Simulation summary

clean (001) face of HfO₂ in the monoclinic phase, C atom (in C3H9Si; bonded to 3 H and Si; one of 3 alike) of reacted SiMe3(NHSiMe3) (split into C3H10NSi (on Hf) and C3H9Si (on O)), coverage 0.95 per nm² by PBEsol ΔSCF on r2SCAN+rVV10 geometries (remark: its lab check passed, but had no case like this; the surface is metastable, as it has a lower form; other products may be lower) => EB(C 1s) (adsorbate-free surface E_vac = 0, calibrated to one experimental line) 289.56 eV